Computed values

We ran GW (G₀W₀@PBE) on GaAlSb2 (P3m1) and found that its calculated smallest direct gap is 0.637 eV.
We ran GFN1-xTB (tight binding) on Al1 Ga5 N6 (R3) and found that its modulus of rigidity (Hill average) is 52.00 GPa, its Young's modulus (Voigt–Reuss–Hill average) is 132.5 GPa, its elastic constant C11 is 174.5 GPa, its elastic constant C12 is 64.79 GPa, its elastic constant C13 is 50.30 GPa and its elastic constant C33 is 198.8 GPa.